First-principles data

Hf₅ZrC (Cm) was studied in LDA (remark: doubtful: it includes the strain energy of another functional's geometry), where its enthalpy of mixing ΔH_mix from the P3̄1m end members Hf₆C and Zr₆C equals 3.053 meV/atom.